DFT results

compound	space group	system	theory	result
Hf₂FeAl	P4/mmm	-	PET-OMat-S (machine-learned potential)	lowest zone-center optical phonon frequency (negative if imaginary) 88.87 cm⁻¹
HfNb₂Sn	P2₁/m	-	PET-OMat-S (machine-learned potential)	shear modulus (VRH average) 45.27 GPa; Young's modulus (Voigt–Reuss–Hill average) 122.1 GPa; ν_VRH 0.348; polycrystalline longitudinal sound velocity 4.454 km s⁻¹; vt (polycrystal) 2.149 km s⁻¹; Debye temperature derived from elastic moduli 263.0 K
MgSn3C4N8	R-3m	-	LDA	hole conductivity effective mass (directional harmonic mean) 0.476 m₀
Pb₃SnSe₄	C2/m	under an applied pressure of 3 GPa	GFN1-xTB (tight binding)	mean atomic volume 24.3 Å³/atom